Q: What does r2SCAN+rVV10 give for the point defect Zr(Hf) in Hf₆NO in P3̄1c (x_Zr = 8.33%)?
A: The DOS within ~0.4 eV of EF is 0.489 states/eV per atom.

Task: estimate the PBEsol result for the point defect Fe(Cu) in PtAgCuAl₃ in Pmm2 (1 out of 4).
Answer: DOS within ~0.4 eV of EF 0.455 states/eV per atom, DOS spin polarization near EF -8.50 %, net spin magnetic moment per cell 0.551 μ_B and maximum atom-resolved spin moment 0.733 μ_B

Q: What does PBEsol give for the point defect Cu(Pd) (site 1 of 3) in La₂Pd₄Ga₃Al in C222 (1 out of 12)?
A: The DOS within ~0.4 eV of EF is 0.674 states/eV per atom.

Q: What does PET-MAD-S 1.6 (machine-learned potential) give for Ba4Mo2S5O3 in C2/m (remark: doubtful: the cell and its end members may not have kept one structure)?
A: The formation energy referenced to the I4/mmm phases of Ba₂MoO₄ and Ba₂MoS₄ is 17.98 meV atom⁻¹.

Q: What does EAM (force field) give for Al2Mo3W2 in R-3m?
A: The B0 is 188 GPa.

Q: What does BEEF-vdW give for the point defect Ga(Co) in Fe₂Co in P3̄m1 (1 out of 9) (remark: doubtful: it includes the strain energy of another functional's geometry)?
A: The ΔE_sub is -0.29 eV.

Q: What does LDA+U give for a free-standing 2D crystal of UNI in P4/nmm (1L)?
A: The maximum atom-resolved spin moment is 2.001 μ_B.

Task: estimate the OFR2 result for La₂Ru₃Fe in R3̄m.
Answer: DOS within ~0.4 eV of EF 1.052 states/eV per atom, DOS spin polarization near EF -16.88 % and maximum atom-resolved spin moment 2.496 μ_B

Q: What does HSE06 give for Hf₂Co₂In in P4/mbm?
A: The computed E_gap is 0.00 eV.

Q: What does PBEsol give for PdNi₂Si₄ in R3̄m?
A: The DOS within ~0.2 eV of EF is 0.277 states/eV per atom, the VRH shear modulus G is 66.20 GPa, the modulus of elasticity (Hill average) is 176.0 GPa, the C11 is 246.8 GPa, the C12 is 163.2 GPa and the C13 is 94.23 GPa.

Q: What does HSE06 give for Zn₂SiO₄ in I4̄2d?
A: The computed largest eigenvalue gap in the neighborhood of the Fermi level is 4.697 eV and the computed E_gap (HOMO-LUMO) is 4.697 eV.
When Zn2SiO4 (willemite, R-3) is measured, the band gap is 5.4 eV.

Q: What does HSE06+D3(BJ) give for a free-standing 2D crystal of TaMo₂Se₆ in Cm (1L)?
A: The work function is 5.51 eV.

Task: estimate the PBEsol result for the point defect Nᵢ⁰ in Zr₃Co₂Zn in P4/mmm (periodic cell with 24 atoms).
Answer: DOS within ~0.4 eV of EF 0.868 states/eV per atom

Task: estimate the PBEsol result for the (110) face of TaRuAu in I4mm (film thickness 11.7 Å).
Answer: work function 4.88 eV

Q: What does PBEsol give for the point defect W(Ag) in B11 TiAg in P4/nmm (1 out of 16)?
A: The ΔE_sub is 2.14 eV.

Task: estimate the MACE-MPA-0 (machine-learned potential) result for BaSnZnSb₂ in Cmc2₁.
Answer: VRH shear modulus G 16.88 GPa, modulus of elasticity (Hill average) 43.29 GPa, ν_VRH 0.282, isotropic aggregate VP 3.068 km s⁻¹, transverse elastic wave velocity in the polycrystal 1.690 km s⁻¹ and θD^el 177.1 K